crystal & symmetry & system & theory & remark & result \\
\hline
SrCuSn2Si & I4mm & - & r²SCAN+rVV10 & - & electronic DOS in a window of about ±0.2 eV centered on the Fermi energy 0.197 states/eV per atom \\
CdAuNiSr & R3m, no. 160 & at the lattice parameters of SrNiAuZn & HSE12 & - & electronic DOS in a window of about ±0.2 eV centered on the Fermi energy 0.295 states/eV per atom; average Fermi velocity 7.865 10⁵ m/s \\
Ta$_{2}$Si & I4/mcm, no. 140 & - & r2SCAN & - & electronic DOS in a window of about ±0.2 eV centered on the Fermi energy 0.500 states/eV per atom; isotropic shear modulus μ (Hill approximation) 119.6 GPa; VRH-averaged elastic modulus E 305.5 GPa; C11 358.1 GPa; C12 174.9 GPa; C13 159.1 GPa \\
TiRuCN & I-4m2 & - & BLYP & - & electronic DOS in a window of about ±0.2 eV centered on the Fermi energy 0.716 states/eV per atom \\
Al$_{5}$Ni$_{2}$IrRu$_{2}$ & P4mm, no. 99 & -1.5% uniaxial strain parallel to [100] & r2SCAN & - & electronic DOS in a window of about ±0.2 eV centered on the Fermi energy 0.386 states/eV per atom; E$_{strained}$ − E$_{unstrained}$ 2.219 meV atom⁻¹; tension-positive uniaxial stress -3.716 GPa \\
InGa2Zn & P4/mmm & on the lattice of InGa2Sn & WC & - & electronic DOS in a window of about ±0.2 eV centered on the Fermi energy 0.471 states/eV per atom \\
Ti$_{3}$Zr$_{3}$SiAs$_{2}$ & P$\bar{6}$2m, no. 189 & - & PBEsol & - & electronic DOS in a window of about ±0.2 eV centered on the Fermi energy 0.411 states/eV per atom; isotropic shear modulus μ (Hill approximation) 89.91 GPa; VRH-averaged elastic modulus E 224.8 GPa; C11 263.5 GPa; C12 94.45 GPa; C13 98.26 GPa \\
AlMoTaTi & Pmmm, no. 47 & - & r2SCAN & - & electronic DOS in a window of about ±0.2 eV centered on the Fermi energy 0.815 states/eV per atom; average Fermi velocity 3.364 10⁵ m/s; direction-averaged Drude plasma frequency 4.353 eV; ρ × λ (directional average) 10.61 10⁻¹⁶ Ω m² \\
B2 NiAl & Pm-3m & +2% uniaxial strain along [110] & LDA & - & electronic DOS in a window of about ±0.2 eV centered on the Fermi energy 0.400 states/eV per atom; average Fermi velocity 7.214 10⁵ m/s; E$_{strained}$ − E$_{unstrained}$ 3.881 meV atom⁻¹; tension-positive uniaxial stress 5.231 GPa \\
Sc2WC2 & C2/c & - & optB86b-vdW & - & electronic DOS in a window of about ±0.2 eV centered on the Fermi energy 0.476 states/eV per atom \\
Si3C & R3m & - & WC & - & electronic DOS in a window of about ±0.2 eV centered on the Fermi energy 0.181 states/eV per atom; average Fermi velocity 6.358 10⁵ m/s \\
Co$_{2}$LaSrN$_{2}$ & P$\bar{4}$m2, no. 115 & - & PBEsol & - & electronic DOS in a window of about ±0.2 eV centered on the Fermi energy 0.516 states/eV per atom; isotropic shear modulus μ (Hill approximation) 55.56 GPa; VRH-averaged elastic modulus E 145.5 GPa; C11 313.1 GPa; C12 47.35 GPa; C13 66.85 GPa \\
RhV & Cmmm, no. 65 & +3% biaxial strain parallel to (100) & TM & - & electronic DOS in a window of about ±0.2 eV centered on the Fermi energy 0.696 states/eV per atom; average Fermi velocity 2.592 10⁵ m/s; E$_{strained}$ − E$_{unstrained}$ 23.83 meV atom⁻¹; average of the two in-plane principal stresses (tension taken as positive) 9.618 GPa \\
GaHf$_{2}$N & P6$_{3}$/mmc, no. 194 & +1.5% uniaxial strain parallel to [1$\bar{1}$00] & HISS & doubtful & electronic DOS in a window of about ±0.2 eV centered on the Fermi energy 0.255 states/eV per atom \\
AlWTi$_{2}$ & P4/mmm, no. 123 & - & r2SCAN & - & electronic DOS in a window of about ±0.2 eV centered on the Fermi energy 0.552 states/eV per atom; average Fermi velocity 4.196 10⁵ m/s; isotropic shear modulus μ (Hill approximation) 78.74 GPa; VRH-averaged elastic modulus E 201.7 GPa; C11 247.2 GPa; C12 122.9 GPa \\
SnPt$_{7}$ & Fm$\bar{3}$m, no. 225 & - & r²SCAN-L & - & electronic DOS in a window of about ±0.2 eV centered on the Fermi energy 1.170 states/eV per atom \\
CuNi$_{2}$Ta & I$\bar{4}$m2, no. 119 & at the lattice parameters of ZrNi$_{2}$Cu & r2SCAN & - & electronic DOS in a window of about ±0.2 eV centered on the Fermi energy 0.694 states/eV per atom; average Fermi velocity 2.371 10⁵ m/s; spin polarization near the Fermi level 32.24 %; largest atomic spin magnetic moment 0.193 μ_B; direction-averaged Drude plasma frequency 3.685 eV; in-plane Drude plasma frequency 4.285 eV \\
PbLiCa & I4/mmm, no. 139 & - & PBEsol+D3(BJ) & - & electronic DOS in a window of about ±0.2 eV centered on the Fermi energy 0.660 states/eV per atom \\
Al$_{2}$B$_{3}$As$_{3}$Sb$_{2}$ & Imm2, no. 44 & pressurized to 16 GPa & HSE12s & - & electronic DOS in a window of about ±0.2 eV centered on the Fermi energy 0.155 states/eV per atom \\
Au2NiSn & P4/mmm & - & r2SCAN & - & electronic DOS in a window of about ±0.2 eV centered on the Fermi energy 0.585 states/eV per atom; average Fermi velocity 5.646 10⁵ m/s; direction-averaged Drude plasma frequency 5.928 eV; in-plane Drude plasma frequency 6.099 eV; intraband plasma frequency ω$_{p}$ (E ∥ c) 5.571 eV; ρ × λ (directional average) 9.415 10⁻¹⁶ Ω m² \\
Pt3Cd & Pm-3m & - & OFR2 & - & electronic DOS in a window of about ±0.2 eV centered on the Fermi energy 0.971 states/eV per atom \\
W$_{2}$TiCN$_{2}$ & P3m1, no. 156 & - & r²SCAN+rVV10 & doubtful: the cells may be in different spin or electronic states, so their differences needn't come from the stated change & electronic DOS in a window of about ±0.2 eV centered on the Fermi energy 0.357 states/eV per atom \\
V$_{2}$NbC$_{2}$ & R$\bar{3}$m, no. 166 & - & r2SCAN & - & electronic DOS in a window of about ±0.2 eV centered on the Fermi energy 0.497 states/eV per atom \\
GaCuMg & P$\bar{6}$2m, no. 189 & - & HSE06 & - & electronic DOS in a window of about ±0.2 eV centered on the Fermi energy 0.259 states/eV per atom \\
AlGaNiPd & P4mm, no. 99 & - & MS0 & - & electronic DOS in a window of about ±0.2 eV centered on the Fermi energy 0.352 states/eV per atom; average Fermi velocity 7.972 10⁵ m/s \\
Al$_{2}$CoFe & Fm$\bar{3}$m, no. 225 & pressurized to 5 GPa & HSE06 & - & electronic DOS in a window of about ±0.2 eV centered on the Fermi energy 0.247 states/eV per atom; average Fermi velocity 7.868 10⁵ m/s \\
AuSr$_{2}$Si & Amm2, no. 38 & - & r2SCAN & - & electronic DOS in a window of about ±0.2 eV centered on the Fermi energy 0.518 states/eV per atom; average Fermi velocity 3.730 10⁵ m/s; direction-averaged Drude plasma frequency 2.800 eV; ρ × λ (directional average) 29.25 10⁻¹⁶ Ω m² \\
ordered Ba$_{2}$Zn$_{0.5}$Cd$_{0.5}$ & Cmmm, no. 65 & -4.5% biaxial strain parallel to (001), zero out-of-plane strain & r²SCAN+SOC & - & electronic DOS in a window of about ±0.2 eV centered on the Fermi energy 0.996 states/eV per atom; E$_{strained}$ − E$_{unstrained}$ 21.81 meV atom⁻¹; average of the two in-plane principal stresses (tension taken as positive) -1.884 GPa \\
RhIr & I4$_{1}$/amd, no. 141 & - & HSE06 & - & electronic DOS in a window of about ±0.2 eV centered on the Fermi energy 0.788 states/eV per atom; average Fermi velocity 6.451 10⁵ m/s \\
SnGe$_{5}$ & Imm2, no. 44 & +4.5% biaxial strain parallel to (010), zero out-of-plane strain & LDA+SOC & - & electronic DOS in a window of about ±0.2 eV centered on the Fermi energy 0.086 states/eV per atom \\
Ir$_{3}$Ru & Pmmm, no. 47 & - & r2SCAN & - & electronic DOS in a window of about ±0.2 eV centered on the Fermi energy 0.919 states/eV per atom; isotropic shear modulus μ (Hill approximation) 245.1 GPa; VRH-averaged elastic modulus E 602.3 GPa; ν$_{VRH}$ 0.229; polycrystalline longitudinal sound velocity 5.910 km/s; v$_{t}$ (polycrystal) 3.505 km/s \\
AlNiAs & F$\bar{4}$3m, no. 216 & at the lattice parameters of NiAlP & LDA (VWN) & - & electronic DOS in a window of about ±0.2 eV centered on the Fermi energy 0.204 states/eV per atom; average Fermi velocity 5.866 10⁵ m/s; largest atomic spin magnetic moment 0.000 μ_B \\